DFT results

the gas-phase dissociative electron attachment e⁻ + SnMe2Et → SnMe2 + C2H5⁻
functional: CCSD(T)//ωB97X-D3(BJ)
remark: not checked against measurements
thermochemical threshold Eth(0 K): 1.71 eV

hydrogen as an impurity at the asymmetrical 52.2° (3 -4 0)//(2 -11 10) boundary (Σ = 75) in NiAl with the CsCl structure, lowest arrangement found, 3.25 solute atoms per nm²
functional: r2SCAN + Landauer transport
remark: this method missed its lab check on pure metals' clean boundaries; may not be converged
solute contribution to the specific grain boundary resistance: 0.035 fΩ m²
specific resistance: 0.758 fΩ m²
mean electron reflection probability for incidence from the (3 -4 0) grain: 43.6 %
mean electron reflection probability for incidence from the (2 -11 10) grain: 44.1 %
area-normalized Landauer conductance: 0.5786 ×10¹⁵ S/m²

anatase TiO2:Hf (3 Hf_Ti per 8 f.u.), single stress-free SQS cell, P2, axes as in undistorted anatase, a ≤ b
functional: GGA-PBEsol
remark: not checked against measurements; includes local shifts around the defects
avg. Ti polar shift ∥ a: 0.009 Å
b component of the average Ti polar displacement: 0.009 Å
average polar displacement of Ti along c: 0.000 Å

alpha-quartz SiO2 (P3221), N on O's site next to N on O's site, charge -1, spin 1/2, about C1 symmetry, nucleus: N with 2 Si at 1.63 to 1.64 Å, part of the defect, 2.68 Å from the atom with the most spin
functional: HSE
remark: HSE06, which gave the structure, may spread the hole too far
¹⁴N Fermi contact hyperfine constant: 7.50 MHz
¹⁴N anisotropic hyperfine constant b (A∥ = a + 2b): 18.1 MHz
e²Qq/h (¹⁴N): -2.48 MHz
EFG asymmetry (Vxx − Vyy)/Vzz: 0.86
net unpaired spin inside the atomic Voronoi polyhedron: 0.361 electrons
local s-channel spin population (PAW-sphere projection): 0.008 electrons